When the second intermediate (Int2) in aqueous F⁻ cleavage of the Si-O bond in the SiF3-OSiH3 SiO2 cluster model (6 further explicit waters, etchant at 1 mol/L, associative path; at this point: adduct) is calculated with B3LYP-D4/C-PCM, the Si-O distance (bond to the leaving group) is 1.741 Å.
We ran r2SCAN+rVV10 on the ligand transfer O* + CF4 → O-CF3* + F*, which hands F to a top Y atom (originally bonded to 5 O) on bare (111) facet of bixbyite-structured Y2O3 (lateral cell area of 1.94 nm²) and found that its zero-point correction to the adsorption energy before reaction is 0.02 eV.
When one NO molecule on free-standing graphene with a six-atom hole (one ring) whose 6 rim atoms each carry one H (at the transition state for passing through) is calculated with RPBE-D3(0) on r2SCAN+rVV10 geometries, the net spin moment is 1 μB.
We ran optB86b-vdW on monolayer AlSe (GaSe type) on monolayer HfSe2, antiparallel-stacked, AbC BaaB (stacking listed bottom to top, anions in uppercase, layers strained to a common in-plane lattice constant) (remark: not checked against measurements) and found that its electrostatic potential step (vacuum above minus below) is 0.5 mV, its interlayer shear mode of rigid layers is 11.7 cm-1 and its interlayer breathing mode of rigid layers is 28.2 cm-1.
When monoclinic HfO2 (P21/c) with compensating vacancies on 3.12% of the O sites and 12.5 cat.% La successively filling adjacent cation planes perpendicular to the b axis of the polar phase (Hf28La4O62 supercell, cell shape and volume relaxed to zero stress) is calculated with DFT (r2SCAN), the mean static permittivity (at fixed strain) is 20.0, the lowest principal static permittivity (at fixed strain) is 17.2, the middle principal static permittivity (at fixed strain) is 20.5 and the highest principal static permittivity (at fixed strain) is 22.2.
We ran RPBE//rev-vdW-DF2 on the reaction Ru(cyclo[CH2CHCHCHCHCH])(PhEt)* → Ru(PhEt)* + cyclo[CH2CHCHCHCHCH]* on Ru(0001) (PhEt: ethylbenzene) (remark: an adsorbate's ring lies on the surface, and has nearly left its metal; only an estimate, as no saddle converged) and found that its activation barrier from the adsorbed reactant is 0.18 eV.
We ran r2SCAN-D4//ωB97X-D3(BJ) on the pre-reaction complex of the gas-phase ligand exchange HfI4 + Ga(CH3)3 → Hf(CH3)I3 + Ga(CH3)2I (singlet state) (remark: not checked against measurements) and found that its enthalpy at 298 K relative to the separated reactants is -30.5 kJ/mol.
We ran DFT (r2SCAN) on an O atom (bonded to 4 In; 3.54 Å from the defect) at interstitial H (charge +1; as a hydroxyl; nearest metals In at 2.4 Å, In at 2.4 Å, In at 2.7 Å, Ga at 2.7 Å and Ga at 2.9 Å) in amorphous ternary oxide containing indium and gallium in a mole ratio of 2 to 1 (remark: such values missed their lab check; a learned potential made the glass) and found that its quadrupole coupling C_Q of ¹⁷O is 2.31 MHz and its field-gradient asymmetry η is 0.79.
We ran HSE06 on r2SCAN geometries on an O atom (neighbours Zn at 1.96 Å (which has 4 O), In at 2.09 Å (4 O), In at 2.15 Å (5 O), Zn at 2.26 Å (4 O); 3.34 Å from the defect) at an O vacancy holding two H (charge 0; as two H on metals; the missing O was bonded to 1 In, 1 Ga and 1 Zn; nearest metals Ga at 1.7 Å, Zn at 2.0 Å, In at 2.6 Å, Zn at 3.0 Å and In at 3.6 Å) in InGaZnO4 in a low-density amorphous state at 5.24 g/cm³ (remark: such values missed their lab check; a learned potential made the glass; includes a lasting rearrangement of the glass) and found that its quadrupole coupling C_Q of ¹⁷O is 4.42 MHz and its field-gradient asymmetry η is 0.15.
We ran rev-vdW-DF2 on r2SCAN+rVV10 geometries on the reaction Ge-Se + HBr → Ge-Br + H-Se of one molecule with one Ge-Se bond in glassy GeSe2 (scission of a representative 2.65 Å bond, with 3 Se around the attacked germanium and 3 Ge around the leaving selenium, whose other bonds lie 97° and 105° from it) (remark: not checked against measurements; a learned potential made the glass) and found that its energy of the molecule beside the bond before it reacts (relative to the free gas and the empty glass) is -0.02 eV.
When polar orthorhombic (Pca21) HfO2 with La on 6.25% of the cation sites and compensating vacancies on 1.56% of the O sites ((111) film at +2% biaxial strain, one quasi-random Hf30La2O63 cell, uniform polarization reversal with oxygen crossing the cation planes, through Pbcm) is calculated with DFT (r2SCAN) (remark: the same calculation in r2SCAN+rVV10 missed its lab check; real films switch at far lower fields), the intrinsic coercive field from the path's steepest slope (forward) is 19.3 MV/cm and the intrinsic coercive field from the path's steepest slope (backward) is 18.1 MV/cm.
When interfacial Zn at coincident Cu(111)/w-AlN(0001) (Al-terminated) (areal solute density 1/0.72 nm⁻², commensurate 13:9 surface cells, θ = 13.9°, ε(AlN) = -2.2%, -2.2%) is calculated with DFT-PBEsol (remark: the same calculation in r2SCAN missed its lab check; an idealized interface, with no sites tried inside the AlN; the conductor would break within itself first; includes a transfer of charge that parted faces wouldn't have), the Rice-Wang change in the work of separation per solute atom (negative if embrittling) (solute on the AlN fracture surface) is 0.07 eV.
We ran rev-vdW-DF2//r2SCAN+rVV10 on the reaction SiMe3Cl → SiMe3* + Cl* (dissociative adsorption) on bare m-HfO2(-111) (1.31 nm² slab cell) (remark: not checked against measurements; the product has a lower form) and found that its reaction energy (from the separated reactants to the product) is -1.86 eV.
When one impact of a neutral 50 eV Ar atom on reorganized amorphous Si3N4 network with fluorine and NH present (incident at 75° from the normal, on a line that passes 0.80 Å from H 0.7 Å above the top and 1.53 Å from N at the top, slab at 0 K, depths below the host's highest atom, negative above it) is calculated with r2SCAN molecular dynamics (remark: one trajectory, not a mean; a learned potential made the glass), the gain in potential energy (at 0.8 fs) is -0.03 eV, the gain in potential energy (at 5 fs) is 0.05 eV, the gain in potential energy (at 9.2 fs) is 0.82 eV, the gain in potential energy (at 13.5 fs) is 3.69 eV, the gain in potential energy (at 18.2 fs) is 6.63 eV and the gain in potential energy (at 22.9 fs) is 8.20 eV.
We ran r2SCAN+rVV10//rev-vdW-DF2 on the elementary step CH2CHCH2* → CH2CHCH* + H* at the N/Ti-terminated (100) surface of TiN (remark: not checked against measurements) and found that its reaction energy (each species adsorbed separately) is 1.52 eV.
We ran TASK on H-decorated Pt_Si near the interface of a HfO2/SiO2 stack on Si0.75Ge0.25(001) strained to the Si lattice (depth 3.1 Å in Si0.75Ge0.25 from interface 1, upper Si0.75Ge0.25(001)/SiO2 interface) (remark: one site in one model; one charge is only metastable; not checked against measurements) and found that its transition level above valence band of Si0.75Ge0.25 (+1/0) is -0.13 eV and its transition level above valence band of Si0.75Ge0.25 (-1/-2) is 1.16 eV.
We ran HSE06 on r2SCAN geometries on an O atom (bonded to 2 In and 2 Zn; 3.07 Å from the defect) at an O vacancy holding one H (charge +1; as H on metal; the missing O was bonded to 3 In and 1 Zn; nearest metals In at 2.0 Å, Zn at 2.0 Å, In at 2.3 Å, In at 2.4 Å and Ga at 3.2 Å) in amorphous oxide with a metal composition of In:Ga:Zn = 2:1:1 (remark: such values missed their lab check; a learned potential made the glass) and found that its quadrupole coupling C_Q of ¹⁷O is 2.65 MHz.
When α-Ga2O3 (R-3c) containing 2.6×10²¹ cm⁻³ substitutional Ta on Ga sites (6.25% site fraction) (periodic neutral impurities, r2SCAN lattice of the undoped host, spin-orbit coupling neglected) is calculated with TASK on r2SCAN geometries (remark: the same calculation in HSE06 missed its lab check; the band is ill-defined, so it's taken as rigid; dopant states pin the Fermi level, so the carrier count is an estimate), the Fermi level above the valence band edge is 5.304 eV.
When the ligand transfer F* + Hacac → acac* + HF, which hands acac to a top Ga atom (originally bonded to 5 F) on GaF3 in the amorphous phase (lateral cell area of 1.39 nm²) is calculated with HSE06-D3(BJ)//r2SCAN+rVV10 (remark: r2SCAN+rVV10 missed its lab check on barriers; a lower path may exist; one site of one small amorphous model; other bonds change too; the product has a lower form), the overall barrier (largest rise from any state to a later one, desorption included) is 1.55 eV.
We ran RPBE//rev-vdW-DF2 on the reaction CH3NCHC(CH2)O* → CH3NCH* + CH2CO* on Ni/Si-terminated NiSi(010) (axes b < a < c) (remark: not checked against measurements) and found that its reaction energy (each species adsorbed separately) is -0.13 eV.
When F at the As position in cubic Ga7AlAs8 in F-43m (ordered alloy, 16e site, 1 Al + 3 Ga neighbours at a mean 2.45 Å) is calculated with r2SCAN with HSE06 band edges (remark: a further charge may be stable), the highest stable charge is 2 e and the lowest stable charge is 0.00 e.
We ran DFT (r2SCAN) on Be on Si's site in 3C-SiC in F-43m (net spin 1 μB at charge -1 and 0 μB at charge -2) and found that its mass-weighted displacement ΔQ between the charge states (-1/-2) is 1.06 amu^½ Å and its largest displacement of an atom between the charge states (-1/-2) is 0.23 Å.
When Pd at the Ti position in rutile TiO2 in P4_2/mnm (charge +2, spin 1, about Cs symmetry, nucleus: Ti with 6 O at 1.82 to 2.18 Å, 2.18 Å from the atom with the most spin, mean of 2 alike) is calculated with DD-PBE0 on HSE06 geometries (remark: not checked against measurements; a lower, rearranged state exists), the quadrupole coupling eQVzz/h of ⁴⁷Ti is -17.1 MHz.
When HF2⁻ attack on a Ti(OH)3-OTi(OH)3 cluster representing TiO2 with Ti–O bond rupture in aqueous medium (microsolvated by 6 extra waters, 1 mol/L etchant, metal binds the entering ligand first) is calculated with ωB97M-V/C-PCM//B3LYP-D4 (remark: this method missed its lab check; includes the metal's uptake of water; the metal may hold too few waters; forms with a further bridge, which can be much lower, were left out), the Gibbs energy of the product complex relative to the separated reactants (25 °C) is -27.8 kJ/mol.